Simulation summary

Compound & Space group & Case & Theory & Remark & Electron effective mass m* [m_0] \\
\hline
Ca2AsCl & P3m1 & - & MS2 & - & 0.36 \\
orthorhombic ordered W₀.₅Mo₀.₅Te₂ & Pmmn, #59 & - & rev-vdW-DF2 & doubtful & 0.47 \\
tetragonal potassium indium telluride (KInTe₂) & I4/mcm, #140 & - & DFT-PBEsol & - & 0.26 \\
rhombohedral ordered PbSe₀.₂Te₀.₈ & R-3m, #166 & - & DFT-PBE & doubtful & 0.13 \\
cubic ordered AlAs₀.₇₅P₀.₂₅ & P-43m, #215 & - & PW91+SOC & - & 0.30 \\
orthorhombic Y₃InGa₃AlN₈ & C222, #21 & - & DFT-PBEsol & - & 0.21 \\
orthorhombic tantalum sulfide (Ta₂S₅) & Pmmn, #59 & - & DFT-PBEsol & doubtful: the gap is so narrow that the bands may be inverted & 0.70 \\
monoclinic ordered GeS₀.₅Se₀.₅ & P2₁/m, #11 & sheet, 2-layer & GLLB-SC & - & 0.26 \\